Simulation summary

Within rev-vdW-DF2, Al(iPr-amd)(C2H5)2 adsorbed on Al/Cu-terminated θ-CuAl2(101) (iPr-amd: N,N'-diisopropylacetamidinate) (remark: this method missed its lab check on binding energies) is found to have a Gibbs free energy change on adsorption (harmonic) at 200 °C and 10 Pa of 0.58 eV, a Gibbs free energy change on adsorption (harmonic) at 300 °C and 10 Pa of 0.92 eV and a Gibbs free energy change on adsorption (harmonic) at 400 °C and 10 Pa of 1.25 eV.
Within RPBE//rev-vdW-DF2, AlCl2I adsorbed on Al-terminated D023-ZrAl3(110) (remark: the same calculation in rev-vdW-DF2 missed its lab check on binding energies) is found to have a Gibbs free energy change on adsorption (harmonic) at 200 °C and 10 Pa of -0.10 eV, a Gibbs free energy change on adsorption (harmonic) at 300 °C and 10 Pa of 0.17 eV and a Gibbs free energy change on adsorption (harmonic) at 400 °C and 10 Pa of 0.43 eV.
Within r2SCAN+rVV10//rev-vdW-DF2, CH2CHNCH2(ads) on Ni2Al3(10-11) with Al termination (remark: the same calculation in rev-vdW-DF2 missed its lab check on binding energies) is found to have a Gibbs free energy change on adsorption (harmonic) at 200 °C and 10 Pa of -2.02 eV, a Gibbs free energy change on adsorption (harmonic) at 300 °C and 10 Pa of -1.72 eV and a Gibbs free energy change on adsorption (harmonic) at 400 °C and 10 Pa of -1.43 eV.